Simulation summary

Calculations on F on N's site with added H near the interface of Si3N4 on the polar faces of GaN (1.2 Å into the GaN from its (0001) gallium-face interface with Si3N4 (interface 1)) with HISS (remark: one site in one model; shallow levels aren't counted; its depth differs with its charge) yield a stable charge with the Fermi level at the VBM of GaN of 3 e and a stable charge with the Fermi level at the CBM of GaN of 1 e.

Calculations on a Ga dangling bond (backed by three N) with added NH2 near the interface of Al2SiO5 on GaN(0001) (0.8 Å into the GaN from its (0001) gallium-face interface with Al2SiO5 (interface 1)) with HISS (remark: one site in one model; shallow levels aren't counted; a lower structure may be missing; the passivant also bonds to other atoms; its depth differs with its charge) yield a stable charge with the Fermi level at the VBM of GaN of 2 e and a stable charge with the Fermi level at the CBM of GaN of 0.00 e.